First-principles data

1. monoclinic HfO2 [P21/c], barium–hydrogen complex (Ba_{Hf}–H_{i}), charge 0, spin 1/2, about C1 symmetry, nucleus: Hf with 8 O at 2.04 to 2.88 Å, 2.15 Å from the atom with the most spin: DD-PBE0 on HSE06 geometries (remark: this charge is never the stable one) integrated spin magnetization in the atom's Voronoi volume -0.007 electrons
2. 4H-SiC, ruthenium interstitial, 4H polytype, charge -1, spin 1/2, about C1 symmetry, nucleus: Si with 3 C at 1.85 to 1.96 Å and 1 Ru at 2.16 Å, 2.16 Å from the atom with the most spin: DD-PBE0 on HSE06 geometries integrated spin magnetization in the atom's Voronoi volume 0.031 electrons